First-principles data

Ta4V2Si5 (Ibam) was studied in DFT-r2SCAN, where its distance between the nearest vanadium and silicon atoms equals 2.47 Å, its dNN(Si–Si) equals 2.48 Å and its distance between the nearest tantalum and silicon atoms equals 2.50 Å.
Eu(OH)Br (C2/m) was studied in DFT-r2SCAN, where its principal EFG component Vzz at the Eu site equals 13.2 ×10²¹ V/m², its η of the EFG at Eu equals 0.56, its size of the Eu NMR quadrupolar coupling CQ equals 288 MHz, its highest-frequency Eu NQR line equals 82.0 MHz, its principal EFG component Vzz at the O site equals 12.7 ×10²¹ V/m² and its η of the EFG at O equals 0.04.
Ni3TiSn2(PO4)6 (R3) was studied in r2SCAN+U, where its electron band mass equals 14.00 m_0.
Within r2SCAN+U shifted to the HSE06 gap, Li2FeO3 (C2/m) is found to have a RI (long-wavelength limit) of 2.36, a high-frequency dielectric constant of 5.56, an index of refraction at 589 nm of 2.60, a long-wavelength birefringence of 0.579, a Δn(589 nm) of 0.764 and an absorption threshold for vertical transitions at α = 1 μm⁻¹ of 2.39 eV.
Within DFT-r2SCAN, K2MgBe2Se4 (C2/m) is found to have a heat of formation of -1.23 eV/atom.
germanium(IV) selenide (GeSe2) (Fdd2) was studied in r2SCAN+rVV10 shifted to the HSE06 gap, where its refractive index for 589 nm light polarised parallel to the a-axis equals 2.81, its refractive index along the b axis at 589 nm equals 2.77 and its refractive index nc at 589 nm equals 2.69. In the lab, GeSe2 (phase not stated) shows a refractive index of 2.83 (at 589 nm, middle principal value) and a refractive index of 2.65 (at 589 nm, least principal value).
Within DFT-r2SCAN, Y8Si11 (Imm2) (remark: metallic, and in good metals electrons carry most of the heat) is found to have an electron thermal conductivity ke at 300 K (WF law) of 13 W m-1 K-1, a ratio of bulk modulus to shear modulus of 1.36, a longitudinal sound velocity of 6.44 km/s, a shear-wave speed cs of 3.93 km/s, a vm of 4.34 km/s, a Debye temperature of 472 K and a theoretical minimum κL of 1.1 W m-1 K-1.
AgCrSnS3 (Cmcm) was studied in DFT-r2SCAN, where its band-gap shift per unit pressure equals 3.4 meV/GPa, its computed ∂Eg/∂(ln V) equals -0.18 eV, its computed volume deformation potential of the minimum direct band gap equals 0.72 eV, its normalized volume derivative of the magnetic moment, (V/M)(dM/dV) equals 0.26 and its incompressibility K equals 53.1 GPa.